Compound; Space group; System; Functional; Remark; γ_surf [J m⁻²]
Sn2Ge3Se4Te(010) surface; Cm; 8.2-Å-thick slab; r2SCAN+SOC; doubtful: it includes the strain energy of another functional's geometry; 0.22
Ta3WMo; C2/m; (100) surface, 13.1 Å film; SevenNet-0 (machine-learned potential); -; 2.74